Simulation summary

We ran PBEsol on WTa4C5 (R3m, No. 160) and found that its ΔEf is 0.0 eV atom⁻¹.
When PdLi8 (I4/mmm, No. 139) is calculated with r²SCAN, the ΔEf is -0.1 eV atom⁻¹.
We ran BEEF-vdW on Mn4C2PSe (P-6m2) and found that its ΔEf is -0.1 eV atom⁻¹.
We ran SCAN on Pb2SnS3 (Immm) (remark: doubtful: it includes the strain energy of another functional's geometry) and found that its ΔEf is -0.5 eV atom⁻¹.
When Cu4P2BrCl (I-4, No. 82) is calculated with r²SCAN, the ΔEf is -0.1 eV atom⁻¹.
We ran PBEsol on BaMoPO6 (P-31c, No. 163) and found that its ΔEf is -2.4 eV atom⁻¹.
We ran r²SCAN on In2Al3As4Sb (Imm2) and found that its ΔEf is -0.4 eV atom⁻¹.
When MoCo2NiSi5 (Cm, No. 8) is calculated with PBEsol, the ΔEf is -0.5 eV atom⁻¹.
We ran vdW-DF3-opt1 on Cu2HgGeSTe3 (Cm, No. 8) (remark: doubtful: it includes the strain energy of another functional's geometry) and found that its ΔEf is -0.1 eV atom⁻¹.
When TaPt2Ni (Pmmn, No. 59) is calculated with MACE-MPA-0 (machine-learned potential), the ΔEf is -0.7 eV atom⁻¹.
When Cs2KSnOF5 (I4mm, No. 107) is calculated with SevenNet-l3i5+D3(BJ) (machine-learned potential), the ΔEf is -2.6 eV atom⁻¹.
We ran PBEsol on BiGaO3 (R-3c, No. 167) and found that its ΔEf is -1.6 eV atom⁻¹.
We ran r²SCAN on Zr5Au3 (P4/mmm, No. 123) and found that its ΔEf is -0.5 eV atom⁻¹.
We ran PET-OMat-S (machine-learned potential) on MgSnS3 (R-3, No. 148) (remark: doubtful: it includes the strain energy of another functional's geometry) and found that its ΔEf is -0.7 eV atom⁻¹.
We ran r2SCAN+SOC on Ta6Te (C2/c, No. 15) (remark: doubtful: it includes the strain energy of another functional's geometry) and found that its ΔEf is 0.1 eV atom⁻¹.
When Cd7S5Se2 (C2/m) is calculated with mBEEF (remark: doubtful: it includes the strain energy of another functional's geometry), the ΔEf is -0.5 eV atom⁻¹.